Computed values

Ge4Si (space group I41/amd, tetragonal), V_Ge (q = 0) (next to 4 Ge), 50-atom cell, Si-rich
functional: WC
remark: doubtful: it includes the strain energy of another functional's geometry
energy of formation: 2.3 eV

FeNi6 (11-20) (space group R-3, rhombohedral), 9.8 Å film
functional: r2SCAN meta-GGA
mean nearest-neighbour distance: 2.407 angstrom
geometric slab thickness excluding atomic radii: 9.092 angstrom
minimum nearest-neighbour distance: 2.353 angstrom

TaW3Mo3N7 (space group Cm, monoclinic), V_W (q = 0) (site 1 of 3), 42-atom cell, from the pure elements
functional: r2SCAN meta-GGA
energy of formation: -1.9 eV

ScAlN2 (space group Pm, monoclinic), P_N (site 3 of 6), 1 in 12
functional: r2SCAN meta-GGA
lattice parameter along the a axis: 5.344 angstrom
b: 3.141 angstrom
c lattice constant: 7.557 angstrom
mean distance between the dopant and its 6 nearest neighbours: 2.330 angstrom
atomic volume change ΔΩ/Ω0: 7.282 %

Zr4CoNi (space group I422), neutral Zr vacancy, 24-atom cell
functional: r2SCAN meta-GGA
average nearest-neighbor outward relaxation at the defect site: -0.105 angstrom
largest atomic shift in the host crystal: 1.445 angstrom

Tl4InBr5 (100) (space group I4/m, tetragonal), 5.2 Å film
functional: r2SCAN meta-GGA
E_surf: 0.1 J/m²

Ag4CuAl3 (space group P2/m, monoclinic), V_Ag (q = 0) (next to 4 Ag, 4 Al and 4 Cu), 32-atom cell, from the pure elements
functional: DFT-LDA
remark: doubtful: it includes the strain energy of another functional's geometry
energy of formation: 1.1 eV

KTiS2 (space group R3m), (11-20) surface, 3.5 Å film
functional: r2SCAN+D3(BJ)
remark: doubtful: the cell's symmetry or starting geometry may have kept it from a lower structure
density of states N(E) averaged over approximately EF ± 0.2 eV: 1.239 states/eV per atom

Sc2S3 (space group Fddd), (001) surface, 21.8 Å film
functional: r2SCAN meta-GGA
E_vac − E_CBM: 4.2 eV

In3Al5N8 (space group Cm), neutral In vacancy (site 3 of 3), 48-atom cell, from the pure elements
functional: r2SCAN meta-GGA
energy of formation: 6.0 eV

YIr2P2 (space group P4/nmm, tetragonal)
functional: r2SCAN+D3(BJ)-ATM
enthalpy of formation: -1.1 eV atom⁻¹

W2STe3 (space group Pmn21, orthorhombic), Cl_S, 1 in 4
functional: vdW-DF3-opt1
remark: doubtful: it includes the strain energy of another functional's geometry
ΔE_sub: 1.4 eV

Pb2Ta2O7 (space group C2/m, monoclinic)
functional: r2SCAN meta-GGA
directionally averaged hole effective mass (harmonic mean): 0.750 mₑ

AlB2-type TaB2 (space group P6/mmm, hexagonal), Se_B, 1 in 16
functional: r2SCAN meta-GGA
lattice parameter along the a axis: 3.148 angstrom
c lattice constant: 3.434 angstrom
mean distance between the dopant and its 3 nearest neighbours: 2.084 angstrom
atomic volume change ΔΩ/Ω0: 7.833 %

Ru2CoNi2Al3 (11-20) (space group R3m, rhombohedral), 10.2 Å film
functional: HSE06 hybrid DFT
remark: doubtful: it includes the strain energy of another functional's geometry
E_surf: 2.1 J/m²

Ti2NbRh3 (110) (space group P4/mmm, tetragonal), 4.1 Å film
functional: PBEsol+DMFT
long-time d-shell moment in the paramagnet (maximum over sites): 0.292 Bohr magnetons
largest instantaneous d-electron local moment: 1.788 Bohr magnetons
quasiparticle mass enhancement: 1.179

FeSb2 (010) (space group Pnnm, orthorhombic), 9.6 Å film
functional: r2SCAN+rVV10
density of states N(E) averaged over approximately EF ± 0.2 eV: 0.557 states/eV per atom
spin polarization ratio near the Fermi energy: -11.49 %
maximum local spin moment: 2.357 Bohr magnetons

SrIrZnO5 (space group C2/c, monoclinic), Ir_Zn (q = 0), 32-atom cell, from the pure elements
functional: r2SCAN+D3(BJ)
remark: doubtful
energy of formation: 2.8 eV

ZrSe2I2 (space group C2/m, monoclinic), two-dimensional crystal, 2 layers
functional: rVV10
cleaving energy: 0.3 J/m²

moncheite (PtTe2), Bi_Pt, 1 in 9
functional: r2SCAN+D3(BJ)+SOC
remark: doubtful
density of states N(E) averaged over approximately EF ± 0.4 eV: 0.392 states/eV per atom

GaTeSiAs (space group P3m1, trigonal), two-dimensional crystal, 3 layers
functional: r2SCAN+D4
remark: doubtful
VBM depth below vacuum: 5.6 eV

Ir3Sn7 (space group Im-3m, cubic)
functional: r2SCAN meta-GGA
density of states N(E) averaged over approximately EF ± 0.4 eV: 0.236 states/eV per atom

La2AsTe (space group R-3m, rhombohedral), Pb_As, 14.3% Pb
functional: r2SCAN+SOC
density of states N(E) averaged over approximately EF ± 0.4 eV: 0.405 states/eV per atom

Ag2ClBr (space group I-42d, tetragonal)
functional: PET-OMAD-S (machine-learned potential)
Voigt–Reuss–Hill shear modulus: 3.92 GPa
polycrystalline Young's modulus (Hill): 11.37 GPa
elastic constant C11: 40.27 GPa
elastic constant C12: 36.14 GPa
elastic constant C13: 36.25 GPa
elastic constant C33: 40.54 GPa

MgNbPt2 (space group P4/mmm), (110) surface, 6.1 Å film
functional: MS-PBEl
density of states N(E) averaged over approximately EF ± 0.2 eV: 0.552 states/eV per atom

Pt2Ni2Cu5Al (space group C2, monoclinic)
functional: r2SCAN meta-GGA
lattice parameter along the a axis: 4.455 angstrom
b: 13.06 angstrom
c lattice constant: 4.486 angstrom
density: 11.47 g/cm^3
mean nearest-neighbour distance: 2.506 angstrom
conventional-cell β: 109.0 degrees

YFeGe2 (space group R-3m, rhombohedral)
functional: MACE-MPA-0 (machine-learned potential)
remark: not the ground state
average volume per atom: 18 Å³/atom

B20 PdAl, vanadium-on-Pd substitution, 3.12% V
functional: HSE06 hybrid DFT
spin polarization ratio near the Fermi energy: 5.43 %
net spin magnetic moment per cell: 3.345 Bohr magnetons
maximum local spin moment: 2.648 Bohr magnetons

Rh3NiZn4 (space group P4/mmm), Ag substituting for Rh (8-fold site), 1 in 12
functional: BLYP
remark: doubtful: it includes the strain energy of another functional's geometry
ΔE_sub: 0.3 eV

BaFeAl3 (space group Pm-3m, cubic), Os_Fe, 1 in 7
functional: r2SCAN+rVV10
remark: doubtful: it includes the strain energy of another functional's geometry
ΔE_sub: -1.4 eV

AgCuAsO4 (space group I-4)
functional: PBEsol+SOC
remark: doubtful: the moment doesn't fit the electron count, so bands are partly filled on this k-mesh
theoretical HOMO-LUMO energy gap ΔEHL: 0.000 eV

scheelite-type YVO4, Te_V, 1 in 4
functional: r2SCAN meta-GGA
net spin magnetic moment per cell: 0.999 Bohr magnetons
maximum local spin moment: 0.213 Bohr magnetons